compound; symmetry; system; theory; remark; result
Cd₃K₂Te₄(100); C2/c, no. 15; -; r2SCAN+rVV10; may be polar; surface energy per unit area 0.7 J m-2
Nb₁₁N₁₄; R3, no. 146; -; r²SCAN; -; "ρ 7.07 g/cm3; E_coh 6.71 eV per atom; total DOS at the Fermi energy 0.191 per eV per atom"
TiSr₂GeO₆; Fm3̄m, no. 225; ion: O, by: vacancy, directions: 3; r2SCAN (on a learned potential's structures, which DFT didn't relax again where its forces were small, with any size correction from that potential's own relaxations); -; 3D O vacancy migration barrier 0.68 eV
Au₂ZnO₄; Fddd, no. 70; -; derived from HSE06, and from the study of doping limits (r2SCAN, against HSE06's band edges); -; separation of the n-type and p-type Fermi-level pinning energies 1.15 eV